At the MACE-MPA-0+D3(BJ) (machine-learned potential) level, InSc3N4 [Pmm2] (+3% biaxial strain in the (001) plane, other dimensions held) shows a total energy per atom referenced to zero strain of 25.16 meV atom⁻¹ and a mean in-plane stress σ∥ (positive = tensile) of 9.219 GPa.
According to PET-MAD-S 1.6+D3(BJ) (machine-learned potential), HgPSe3 [No. 12] (+1% biaxial strain in the (001) plane) has a total energy per atom referenced to zero strain of 1.271 meV atom⁻¹ and a mean in-plane stress σ∥ (positive = tensile) of 0.801 GPa.
According to DFT (PBEsol), a 2D sheet of ordered SnGePI0.5Br0.5 (-0.75% biaxial strain in its plane) has a total energy per atom referenced to zero strain of 0.758 meV atom⁻¹ and a mean normal membrane stress (tension positive) of -0.621 N/m.
At the PET-OMAD-S (machine-learned potential) level, W3Nb [No. 123] (+3% shear strain between [100] and [001]) shows a total energy per atom referenced to zero strain of 4.366 meV atom⁻¹ and a shear stress σs of 2.909 GPa.
According to LAK, Sn4PbSe5 [No. 139] (-1.6% biaxial strain in the (001) plane) has a total energy per atom referenced to zero strain of 5.826 meV atom⁻¹ and a mean in-plane stress σ∥ (positive = tensile) of -1.984 GPa.
According to PET-OMAD-S (machine-learned potential), 4H-RuBaO3 [No. 194] (+3% biaxial strain in the (0001) plane, other dimensions held) has a total energy per atom referenced to zero strain of 19.38 meV atom⁻¹ and a mean in-plane stress σ∥ (positive = tensile) of 7.217 GPa.
At the optB88-vdW level, bulk Janus 3R-MoSSe (-2% biaxial strain in the (0001) plane) shows a total energy per atom referenced to zero strain of 11.82 meV atom⁻¹ and a mean in-plane stress σ∥ (positive = tensile) of -4.901 GPa.
At the GFN1-xTB (tight binding) level, TiN (+0.8% uniaxial strain along [111]) shows a total energy per atom referenced to zero strain of 0.539 meV atom⁻¹ and a uniaxial stress (+ tensile, − compressive) of 2.130 GPa.